First-principles data

compound  space group  case  theory  remark  log₁₀ cv for 50% N trapping at 100 °C (cv in vacancies per host atom)  log₁₀ cv for 50% N trapping at 400 °C (cv in vacancies per host atom)  log₁₀ cv for 50% N trapping at 800 °C (cv in vacancies per host atom)
IrAl intermetallic  Pm-3m, cubic  bound N–vacancy pair, with the vacancy on the Ir site,  PBEsol on rescaled r2SCAN geometries  not checked against measurements; the real crystal is probably full of vacancies, unlike this ideal one  -31.0  -17.1  -10.7
OsAl intermetallic  Pm-3m, cubic  bound N–vacancy pair, with the vacancy on the Os site,  RPBE on rescaled r2SCAN geometries  not checked against measurements  -10.0  -6.0  -4.1